With DFT-PBEsol, we obtain for the HgP₂ (112̄0) surface [P6₃/mmc] (t_film = 8.2 Å) a mean distance to the nearest neighbour of 2.390 Å, a distance between the film's outermost nuclei of 7.051 Å and a shortest distance between two atoms of 2.097 Å. Calculations on ScAgSnS₄ [Imma] with SOGGA11 yield a formation energy of -0.83 eV per atom.